Simulation summary

With r2SCAN ΔSCF on r2SCAN+rVV10 geometries, we obtain for a Cl atom (bonded to Ta, and to Ti of the surface; one of 4 alike) of intact adsorbed TaCl5 on pristine C54 TiSi2(001) (surface coverage 0.64 nm⁻²) (remark: not checked against measurements; the thin slab distorts; the surface is metastable, as it has a lower form; at best metastable, as a reacted form is lower) a core-level Cl 2p3/2 binding-energy shift (relative to Cl bonded to Ta in gaseous TaCl5, 2.32 Å from its heavy neighbour, after adding the adsorbate-free surface's work function) of -3.17 eV, an initial-state part of the Cl 2p3/2 shift (relative to Cl bonded to Ta in gaseous TaCl5, 2.32 Å from its heavy neighbour, after adding the adsorbate-free surface's work function) of -0.87 eV and a final-state (screening) part of the Cl 2p3/2 shift (relative to Cl bonded to Ta in gaseous TaCl5, 2.32 Å from its heavy neighbour, after adding the adsorbate-free surface's work function) of -2.30 eV.
With HSE06 on r2SCAN geometries, we obtain for an O atom (bonded to 2 In and 1 Ga; 3.53 Å from the defect) at interstitial H (charge -1; as a hydroxyl; nearest metals Zn at 2.5 Å, Ga at 2.5 Å, In at 2.7 Å, Ga at 2.8 Å and Ga at 2.8 Å) in amorphous InGaZnO_x (In/Ga/Zn molar ratio 2/2/1) (remark: such values missed their lab check; a learned potential made the glass; metals trap two of the electrons, and in HSE06 such forms are almost never as stable as charge +1) a quadrupole coupling C_Q of ¹⁷O of -3.55 MHz.
With PBEsol ΔSCF on r2SCAN+rVV10 geometries, we obtain for a surface Co atom (bonded to H and 9 Co; level with the adsorbate-free surface's top heavy atom; one of 2 alike) beside reacted Si2H6 (split into H4Si2 (on Co) and 2 × H (on Co)) on adsorbate-free Co(0001) (surface coverage 1.19 nm⁻²) (remark: its lab check passed, but had no case like this; other products may be lower; about the mean of a spin-split line) a core-level Co 2p3/2 binding-energy shift (relative to the substrate's own line) of -0.17 eV.
With r2SCAN, we obtain for F segregated at the Σ9 (114)[1-10] symmetric tilt grain boundary in bcc Mo (solute concentration at the boundary of 1 atom/0.84 nm²) (remark: not checked against measurements) a free-surface segregation energy from a substitutional site in bulk Mo (negative if bound) (solute at its most stable site on either fracture surface) of -5.80 eV.
With ωB97X-D3(BJ), we obtain for gaseous PdBr2 (name: palladium dibromide) a Hirshfeld charge on the Pd atom of 0.52 e and a Hirshfeld charge on each Br atom of -0.26 e.
With ωB97M-V//ωB97X-D3(BJ), we obtain for the gas-phase dissociative ionization e⁻ + CF3Cl → CF3⁺ + Cl + 2 e⁻ a thermochemical threshold energy at 0 K of 12.68 eV.
With DD-r2SCAN, we obtain for a native oxygen interstitial in m-HfO2 (net spin moment: 1 μB for charge -1, 0 μB for charge -2) (remark: one charge is never the lowest (negative U); such barriers missed their lab check, and real ones can be far lower) a classical capture barrier from the configuration-coordinate curves (electron capture at charge -1) of 0.49 eV and a Marcus capture barrier (electron capture at charge -1) of 0.67 eV.
Calculations on bis(cyclopentadienyl)ruthenium adsorbed on a full inhibitor layer of ethanol (bound by EtOH → C2H5O* + ½ H2; 5.7 per nm²), less one molecule per cell, on clean ruthenium (0001) surface (1.57 nm² supercell) with transition-state theory on r2SCAN+rVV10 (remark: not checked against measurements; with estimated vibrations) yield a Arrhenius activation energy of molecular desorption (250 °C) of 0.55 eV, a log10 of the prefactor of molecular desorption in s⁻¹ (250 °C) of 16.3, a log10 of the rate constant of molecular desorption in s⁻¹ (150 °C) of 9.7, a log10 of the rate constant of molecular desorption in s⁻¹ (250 °C) of 11.0 and a log10 of the rate constant of molecular desorption in s⁻¹ (350 °C) of 11.8.
Calculations on an otherwise bare amorphous InGaZnO4 slab carrying 3.4 adsorbed HBr per nm² (1.16 nm² surface cell) with HSE06//r2SCAN+rVV10 (remark: a rebuilt layer, which a real surface needn't reach; one patch of a glass that a learned potential made) yield a shift of the vacuum level from the unmodified surface (against the potential deep in the slab) of -0.38 eV.
With PBE0-D3(BJ)//ωB97X-D3(BJ), we obtain for gaseous FeCl2(CO) (name: carbonyldichloroiron) (remark: not checked against measurements) a vertical ionization energy of 9.60 eV, an adiabatic ionization energy of 9.41 eV, a vertical electron affinity of 1.55 eV, an adiabatic electron affinity of 2.44 eV and an anion vertical detachment energy of 3.06 eV.
Calculations on a boron dopant on a lithium site in ferroelectric LiNbO3 with r2SCAN with HSE06 band edges + a polaron self-interaction correction (remark: such peaks were too low in GaN) yield an emission peak if radiative (hole capture at charge +1) of 3.38 eV.
Calculations on the reaction Ru(EtCp)(dmpd) → Ru(dmpd)* + EtCp* (Ru(EtCp)(dmpd) = (2,4-dimethylpentadienyl)(ethylcyclopentadienyl)ruthenium) at a full inhibitor layer of trimethoxy(propyl)silane (bound by Si(nPr)(OMe)3 → SiC5H13O2* + CH3O*; 1.7 per nm²) on pristine TiN(100) (1.78 nm² periodic slab, gas held at 10 Pa) with transition-state theory on rev-vdW-DF2//r2SCAN+rVV10 (remark: not checked against measurements; a product has no bond to the surface, and might desorb; a spectator ligand has slipped on or left its metal; from a constrained structure, not a true saddle; with estimated vibrations) yield a log10 of the reverse rate constant in s⁻¹ (250 °C) of -1.4.
Calculations on electron-impact cracking of GeH2Cl2 gas to GeH2Cl⁺ + Cl + 2e⁻ with PBE0-D3(BJ)//ωB97X-D3(BJ) (remark: not checked against measurements) yield a thermochemical threshold energy at 0 K of 12.05 eV.
Calculations on an O atom (bonded to C and Hf, and to W of the surface; one of 3 alike) of intact adsorbed Hf(OMe)4 on adsorbate-free W(110) (surface coverage 0.88 nm⁻²) with r2SCAN ΔSCF on r2SCAN+rVV10 geometries (remark: its lab check passed, but had no case like this) yield a core-level O 1s binding energy (from the Fermi level, calibrated to one measured line) of 531.67 eV.
Calculations on HfCl4 adsorbed on a full inhibitor layer of acetic acid (bound by AcOH + OH* → C2H3O2* + H2O; 5.4 per nm²), less one molecule per cell, on a-Al2O3 with a surface OH coverage of 7.2 per nm² (1.11 nm² supercell) with transition-state theory on optB88-vdW//r2SCAN+rVV10 (remark: not checked against measurements; one patch of a glass that a learned potential made; the reference layer relaxed to a lower form; the slab has a lower form; with estimated vibrations) yield a Arrhenius activation energy of molecular desorption (250 °C) of 1.70 eV, a log10 of the rate constant of molecular desorption in s⁻¹ (150 °C) of -2.1, a log10 of the rate constant of molecular desorption in s⁻¹ (250 °C) of 1.8 and a log10 of the rate constant of molecular desorption in s⁻¹ (350 °C) of 4.4.
Calculations on the ruthenium–cadmium neutral-atom pair in isolation (collision treated classically, repulsive wall only, lowest state found, as a function of relative translational energy) with scalar-relativistic r2SCAN (remark: not checked against measurements) yield a momentum-transfer cross section (at 100 eV) of 5.11 Å², a momentum-transfer cross section (at 300 eV) of 3.24 Å², a momentum-transfer cross section (at 1000 eV) of 1.84 Å² and a momentum-transfer cross section (at 3000 eV) of 1.02 Å².
Calculations on the reaction Ru(dmbd)(CO)3 → Ru(dmbd)(CO)2* + CO (Ru(dmbd)(CO)3 = tricarbonyl(2,3-dimethylbutadiene)ruthenium) on amorphous MoO3 with 4.1 OH/nm² (model of the native oxide on Mo) (1.46 nm² periodic slab, gas held at 10 Pa) with transition-state theory on rev-vdW-DF2//r2SCAN+rVV10 (remark: this method missed its lab check on sticking probabilities; an approximate top, which may be no true saddle; an electron probably moves on adsorption; its electronic state is in doubt; one patch of a glass that a learned potential made) yield a Arrhenius activation energy of the reaction from the adsorbed state (250 °C) of 1.07 eV and a log10 of the rate constant of the reaction from the adsorbed state in s⁻¹ (250 °C) of 3.1.
With CCSD(T)//ωB97X-D3(BJ), we obtain for the gas-phase dissociative electron attachment e⁻ + (CF3)2CHOH → CF3CHOH + CF3⁻ (parent molecule: hexafluoroisopropanol) (remark: not checked against measurements) a thermochemical threshold energy at 0 K of 2.12 eV.
With transition-state theory on r2SCAN+rVV10, we obtain for the reaction SiH3Me → SiH2Me* + H* (opening one of the surface's Si-Si bonds; SiH3Me = methylsilane) on Si(100)-(2×1), with one H on each dimer atom (1.18 nm² cell, gas at 10 Pa) (remark: this method missed its lab check on sticking probabilities) a log10 of the net rate per site in s⁻¹, ignoring competing reactions (150 °C) of -22.6, a log10 of the net rate per site in s⁻¹, ignoring competing reactions (250 °C) of -17.9, a log10 of the net rate per site in s⁻¹, ignoring competing reactions (350 °C) of -14.6 and a log10 of the net rate per site in s⁻¹, ignoring competing reactions (450 °C) of -12.3.
Calculations on a Mo atom (in Cl4Mo; bonded to 4 Cl, and to 4 Al of the surface) of the adsorbed product of the step MoCl5 → MoCl4* + Cl* on adsorbate-free Al(111) (surface coverage 0.91 nm⁻²) with r2SCAN ΔSCF on r2SCAN+rVV10 geometries (remark: not checked against measurements; the product may have lower forms; about the mean of a spin-split line; less sure for a transition metal in a compound) yield a core-level Mo 3d5/2 binding-energy shift (relative to Mo bonded to 6 C in gaseous hexacarbonylmolybdenum, after adding the adsorbate-free surface's work function) of -2.91 eV, an initial-state part of the Mo 3d5/2 shift (relative to Mo bonded to 6 C in gaseous hexacarbonylmolybdenum, after adding the adsorbate-free surface's work function) of 0.09 eV and a final-state (screening) part of the Mo 3d5/2 shift (relative to Mo bonded to 6 C in gaseous hexacarbonylmolybdenum, after adding the adsorbate-free surface's work function) of -3.00 eV.
Calculations on the reaction SiH2OH* → SiH2* + OH* on Si-terminated hexagonal MoSi2(10-11) with harmonic transition-state theory on rev-vdW-DF2 (remark: this method missed its lab check on barriers) yield a log10 of the backward rate constant in s⁻¹ (300 °C, per site at unit coverages) of 10.1.
With optB88-vdW on rev-vdW-DF2 geometries, we obtain for an ordered monolayer of the thiol C8H18S (R-SH → RS* + ½ H2, R = octyl) on bare Ag(111) (4.63 molecules per nm², 1 per cell) (remark: not checked against measurements; noisy by about 0.05 eV) a work function of the uncoated surface of 4.78 eV.
With PBE0-D3(BJ)//ωB97X-D3(BJ), we obtain for the gas-phase dissociative electron attachment e⁻ + Al(iBu)Cl2 → AlCl2 + iBu⁻ (remark: not checked against measurements) a thermochemical threshold energy at 0 K of 3.34 eV.
With r2SCAN+rVV10//rev-vdW-DF2, we obtain for the SiHCH3–ScSi(010) adsorption system (scandium/silicon surface termination, Miller indices in the c < a < b setting) (remark: the same calculation in rev-vdW-DF2 missed its lab check) a formation energy (against CH4(g), SiH4(g) and H2(g)) of -0.34 eV.
Calculations on H2S adsorbed on amorphous Si3N4 (NH2: 4.3 nm⁻², NH: 4.3 nm⁻²) (adsorbed as the whole molecule, 0.86 per square nanometre) with HSE06-D3//r2SCAN+rVV10 (remark: not checked against measurements; one small patch, and a learned potential made the glass; the surface is metastable, as it has a lower form) yield an adsorption energy (negative if bound) of -0.61 eV.
With PBEsol on HSE06 geometries, we obtain for the model's 3 Si atoms bonded to three O and one Ge in the Si0.5Ge0.5 in a stack of relaxed Si0.5Ge0.5(001) capped with SiO2 (remark: atoms' shifts narrowly missed their lab check; one small model of the interface; the alloy is an ordered stand-in; the frozen core made Si's shifts 12% too large in test molecules) a mean initial-state Si 2p binding-energy shift (relative to the mean line inside the Si0.5Ge0.5) of 1.15 eV, a lowest initial-state Si 2p binding-energy shift (relative to the mean line inside the Si0.5Ge0.5) of 0.93 eV and a highest initial-state Si 2p binding-energy shift (relative to the mean line inside the Si0.5Ge0.5) of 1.31 eV.
Calculations on wurtzite-type AlN with lithium substituted on 12.5% and phosphorus on 12.5% of the cation sites (no applied stress, one SQS realization with cell contents Al36Li6P6N48) with PBEsol (remark: not checked against measurements) yield a lattice constant a of 3.102 Å and a lattice constant c of 4.949 Å.
Calculations on Co_4/ML-MoSe2 (ML = monolayer) (putative global minimum, unreacted with the surface) with rev-vdW-DF2 (remark: the same calculation in r2SCAN+rVV10 missed its lab check; rests on an intact structure that is metastable against reacting with the surface) yield a binding energy per atom against isolated adatoms (positive if bound) of 0.66 eV, an energy to detach one atom as an isolated adatom of 1.29 eV, an energy per atom relative to the bulk metal of 2.18 eV, a binding energy per atom against free atoms (positive if bound) of 2.99 eV and an energy to split into adsorbed clusters of 2 and 2 atoms of 1.25 eV.
With r2SCAN with semicore states, we obtain for an O atom (bonded to 3 In and 1 Zn at 1.97 to 2.31 Å) in amorphous InGaZnO_x (In/Ga/Zn molar ratio 5/1/3) (pristine, quenched model 3) (remark: such values missed their lab check; a learned potential made the glass) a quadrupole coupling C_Q of ¹⁷O of -1.71 MHz.
With PBE0-D3(BJ)//ωB97X-D3(BJ), we obtain for the gas-phase dissociative ionization e⁻ + MoO2Me → Mo(O)Me + O⁺ + 2 e⁻ (remark: not checked against measurements) a thermochemical threshold energy at 0 K of 20.15 eV.
Calculations on the helium–antimony neutral-atom pair in isolation (in the lowest electronic state located) with scalar-relativistic r2SCAN yield a highest occupied orbital energy (0.8 Å apart) of -5.31 eV, a highest occupied orbital energy (0.9 Å apart) of -5.12 eV, a highest occupied orbital energy (1 Å apart) of -4.98 eV, a highest occupied orbital energy (1.1 Å apart) of -4.86 eV, a highest occupied orbital energy (1.2 Å apart) of -4.76 eV and a highest occupied orbital energy (1.3 Å apart) of -4.67 eV.
With scalar-relativistic ωB97M-V, we obtain for the yttrium–zirconium neutral-atom pair in isolation (lowest-energy state found, with respect to the isolated atoms) (remark: not checked against measurements) an interaction energy (0.7 Å apart) of 772.7 eV, an interaction energy (0.8 Å apart) of 487.1 eV, an interaction energy (0.9 Å apart) of 312.5 eV, an interaction energy (1 Å apart) of 202.3 eV, an interaction energy (1.1 Å apart) of 131.7 eV and an interaction energy (1.2 Å apart) of 85.61 eV.